DFT results

Calculations on an O atom (bonded to 4 In at 2.18 to 2.27 Å) in amorphous InGaZnO4 (cooled at 270 K/ps) (defect-free, quenched sample 3) with DFT-r2SCAN (remark: such values missed their lab check; a learned potential made the glass) yield a quadrupole coupling C_Q of ¹⁷O of -3.55 MHz and a field-gradient asymmetry η of 0.81.